Computed values

According to r2SCAN, the V$_\text{Mo}^{0}$ defect (14-fold site) in tetragonal Nb-W-Mo compound Nb$_{3}$WMo$_{4}$ in P4/mmm (32-atom simulation cell) has a mean outward relaxation of the nearest neighbours around the defect of -0.017 angstrom and a maximum displacement of a host atom from its unrelaxed position of 0.063 angstrom.
At the HSE06 level, the Se$_\text{P}$ defect (next to 6 Ti) in trigonal HfTi$_{3}$As$_{2}$P$_{2}$ in P3m1 (1 out of 8) shows an average DOS within approximately ±0.4 eV of the Fermi level of 0.271 states/eV per atom.